DFT results

1. C2/m CuAl(11-2)/R-3m RbLaS2(10-14) stack: r2SCAN+rVV10 shortest distance across 2.26 Å, interface dipole 1.61 eV